Calculated properties

CoTa2Se6 in No. 12 / LDA / density of states within about 0.4 eV of the Fermi level 0.699 states/eV per atom
Y5TeSe5 in No. 12, (100) slab, 12.2 Å film / HSE06 (remark: doubtful: the run may have ended in a false, metastable or unconverged electronic or spin state) / density of states within about 0.2 eV of the Fermi level 0.246 states/eV per atom
SrZnGa2Sn in No. 44 / PBEsol+D3(BJ) / density of states within about 0.2 eV of the Fermi level 0.209 states/eV per atom
Ti12PtIn3 in P4/mmm, neutral In vacancy (site 2 of 2), 32-atom cell, from the pure elements / r2SCAN+rVV10 / defect formation energy 3.96 eV
Pt2Ni in No. 139, (001) slab, 11.0 Å film / HSE06 / calculated band gap 0.00 eV
ScZrCoGe2 in No. 12, neutral antisite Co on the Sc sublattice (Co_Sc), 30-atom cell, from the pure elements / HSE06 (remark: doubtful: it includes the strain energy of another functional's geometry) / defect formation energy 0.24 eV
Pt4ZnAl3 in No. 139, (100) slab, 8.0 Å film / r2SCAN (remark: doubtful) / density of states within about 0.2 eV of the Fermi level 0.252 states/eV per atom
MgHgZn4Te6 in No. 8 / PBEsol / energy of formation -0.41 eV per atom
MnAu5Zn2 in Pbam / PBEsol+DMFT / largest lasting moment of a d shell in the paramagnet 3.673 μB / largest instantaneous moment of a d shell 3.776 μB
LaH2I in No. 164, 2D sheet, 1 layer / LDA (VWN) / hole mass (harmonic mean over directions) 1.202 m_e
GaAlSb2 in Pmn21 / rev-vdW-DF2 / mean electron mass 0.14 electron masses
W4Ag in I4/m, Cd substituting for Ag, 1 in 5 / r2SCAN / density of states within about 0.4 eV of the Fermi level 0.717 states/eV per atom
rutile germanium dioxide in No. 136, (100) slab, 8.9 Å film / HSE06@PBE / ionization potential 9.79 eV
Cd3S2Te in Imm2, (010) surface, 19.3 Å film / SevenNet-l3i5 (machine-learned potential) / surface energy 0.33 J/m²
CuAl7 in P4/mmm, Ag substituting for Cu, 1 in 8 / PBEsol / substitution energy 0.23 eV
antiferrodistortive strontium titanate, Br at the O position (Br_O) (6-fold site), 1 in 24 / r2SCAN+D3(BJ) (remark: doubtful: it includes the strain energy of another functional's geometry) / substitution energy 5.41 eV